First-principles data

r2SCAN meta-GGA predicts that K4CuSi2O7 (space group P-1) has a formation energy of -2.3 eV/atom. r2SCAN+rVV10 gives NiVTe4 (space group C2/m) a formation energy of -0.3 eV/atom. r2SCAN meta-GGA gives NpCo2Ge2 (space group I4/mmm) a formation energy of -0.4 eV/atom. r2SCAN+rVV10 gives Ba4As (space group Fdd2) a formation energy of -0.6 eV/atom. r2SCAN+U predicts that ahlfeldite (NiSeO3·2H2O) has a formation energy of -1.1 eV/atom. In experiments on NiSeO3·2H2O (P21/c), the formation enthalpy is -271.11 kcal/mol for NiSeO3(H2O)2 (298 K). r2SCAN+rVV10 predicts that Rb2BiScTe4 (space group P2/m) has a formation energy of -1.1 eV/atom. r2SCAN+rVV10 gives Sr2ZnBiSb (space group P21/m) a formation energy of -0.9 eV/atom. r2SCAN meta-GGA predicts that Mg3Ga2Al (space group Ibam) has a formation energy of -0.1 eV/atom.